{"formula": "monoclinic Hf3InS6(10-1) surface", "sg": "C2/m", "xc": "r2SCAN", "adsorption energy of whole H2 in r2SCAN [eV]": -0.13}
{"formula": "rhombohedral LiPd2ScTe2(0001) surface", "sg": "R-3m", "xc": "r2SCAN", "adsorption energy of whole H2 in r2SCAN [eV]": -0.08}
{"formula": "hexagonal AgNb3S6(0001) surface", "sg": "P63/mcm", "xc": "r2SCAN", "adsorption energy of whole H2 in r2SCAN [eV]": -0.35}
{"formula": "UAl2Si", "sg": "P4/mmm", "case": "(001) surface", "xc": "r2SCAN", "adsorption energy of whole H2 in r2SCAN [eV]": -0.14}
{"formula": "rhombohedral Cu2GeNi2Zn3(01-18) surface", "sg": "R-3m", "xc": "r2SCAN", "adsorption energy of whole H2 in r2SCAN [eV]": -0.15}
{"formula": "Mg3HfTa6O20", "sg": "Cmmm", "case": "(100) surface", "xc": "r2SCAN", "adsorption energy of whole H2 in r2SCAN [eV]": -0.23}
{"formula": "orthorhombic GeMgMo2O12Ta2(010) surface", "sg": "Cmmm", "xc": "r2SCAN", "adsorption energy of whole H2 in r2SCAN [eV]": -0.11}
{"formula": "cubic RhSbSe(100) surface", "sg": "P213", "xc": "r2SCAN", "adsorption energy of whole H2 in r2SCAN [eV]": -0.50}
{"formula": "CuV2O4", "sg": "Fd-3m", "case": "(100) surface", "xc": "r2SCAN", "adsorption energy of whole H2 in r2SCAN [eV]": -0.16}
{"formula": "La3GeTe2", "sg": "P-3m1", "case": "(01-14) surface", "xc": "r2SCAN", "adsorption energy of whole H2 in r2SCAN [eV]": -0.15}
{"formula": "monoclinic O12Sc7V(111) surface", "sg": "C2/c", "xc": "r2SCAN", "adsorption energy of whole H2 in r2SCAN [eV]": -0.12}
{"formula": "orthorhombic silver sulfide(111) surface", "sg": "P212121", "xc": "r2SCAN", "adsorption energy of whole H2 in r2SCAN [eV]": -0.07}
{"formula": "tetragonal NiS5Zn4(210) surface", "sg": "I-4", "xc": "r2SCAN", "adsorption energy of whole H2 in r2SCAN [eV]": -0.07}
{"formula": "tetragonal H3LiNi2(001) surface", "sg": "I4/mmm", "xc": "r2SCAN", "adsorption energy of whole H2 in r2SCAN [eV]": -0.18}
{"formula": "Cu2Cr3IrSe8", "sg": "P4332", "case": "(100) surface", "xc": "r2SCAN", "adsorption energy of whole H2 in r2SCAN [eV]": -0.14}
{"formula": "monoclinic Cu2Se3Zr(20-1) surface", "sg": "C2/m", "xc": "r2SCAN", "adsorption energy of whole H2 in r2SCAN [eV]": -0.11}
{"formula": "orthorhombic Ba2CaO10Si2Sr3(111) surface", "sg": "Cmmm", "xc": "r2SCAN", "adsorption energy of whole H2 in r2SCAN [eV]": -0.15}
{"formula": "cubic MoO6Re(100) surface", "sg": "Fm-3m", "xc": "r2SCAN", "adsorption energy of whole H2 in r2SCAN [eV]": -0.10}
{"formula": "triclinic BeBr12Ta2Zr4(100) surface", "sg": "P-1", "xc": "r2SCAN", "adsorption energy of whole H2 in r2SCAN [eV]": -0.20}
{"formula": "trigonal Ac6GeTe5(01-14) surface", "sg": "P-3m1", "xc": "r2SCAN", "adsorption energy of whole H2 in r2SCAN [eV]": -0.13}
{"formula": "Sr3Nb4O12", "sg": "Cmmm", "case": "(010) surface", "xc": "r2SCAN", "adsorption energy of whole H2 in r2SCAN [eV]": -0.34}
{"formula": "rhombohedral BiNi4O8(0001) surface", "sg": "R-3m", "xc": "r2SCAN", "adsorption energy of whole H2 in r2SCAN [eV]": -0.07}
{"formula": "TiNiH3", "sg": "Cmcm", "case": "(010) surface", "xc": "r2SCAN", "adsorption energy of whole H2 in r2SCAN [eV]": -0.24}
{"formula": "triclinic Hf3O12Y4(111) surface", "sg": "P-1", "xc": "r2SCAN", "adsorption energy of whole H2 in r2SCAN [eV]": -0.11}
{"formula": "orthorhombic Al3O6Sc(010) surface", "sg": "Pna21", "xc": "r2SCAN", "adsorption energy of whole H2 in r2SCAN [eV]": -0.27}
{"formula": "hexagonal InLa3NiS7(10-10) surface", "sg": "P63", "xc": "r2SCAN", "adsorption energy of whole H2 in r2SCAN [eV]": -0.13}
{"formula": "orthorhombic GeIrO4(010) surface", "sg": "Cmmm", "xc": "r2SCAN", "adsorption energy of whole H2 in r2SCAN [eV]": -0.09}
{"formula": "triclinic Ca2O8Zr3(201) surface", "sg": "P-1", "xc": "r2SCAN", "adsorption energy of whole H2 in r2SCAN [eV]": -0.15}
{"formula": "monoclinic CrMn2O6Sb(10-2) surface", "sg": "P21", "xc": "r2SCAN", "adsorption energy of whole H2 in r2SCAN [eV]": -0.28}
{"formula": "orthorhombic CaN2Ti(010) surface", "sg": "Cmc21", "xc": "r2SCAN", "adsorption energy of whole H2 in r2SCAN [eV]": -0.18}
{"formula": "tetragonal aluminum niobate(100) surface", "sg": "I41md", "xc": "r2SCAN", "adsorption energy of whole H2 in r2SCAN [eV]": -0.25}
{"formula": "orthorhombic Ba2MnO3(011) surface", "sg": "Pnma", "xc": "r2SCAN", "adsorption energy of whole H2 in r2SCAN [eV]": -0.14}